Simulation summary

- K<sub>2</sub>CrOF<sub>5</sub> [#63]: r2SCAN+U bulk modulus K 23 GPa
- AgCd<sub>2</sub>InS<sub>4</sub> [#31]: r2SCAN bulk modulus K 59 GPa